Simulation summary

Compound, Space group, Functional, a [angstrom], c-axis lattice parameter [angstrom], Mass density [g cm⁻³], Mean nearest-neighbour distance [angstrom], d_min(Te–first shell) [angstrom], Largest Te–ligand distance in the first coordination shell [angstrom]
Ge2SbGaTe5, "P3m1, trigonal", rev-vdW-DF2, 4.195, 16.70, 6.357, 2.927, 2.787, 3.189